DFT results

A P-for-Se substitution (P_Se) in ordered Mg0.25Zn0.75Se (No. 215) (ordered alloy) was studied in r²SCAN with HSE06 band edges (remark: a charge may not be stable; this method missed its lab check), where its most positive stable charge state equals 2 e.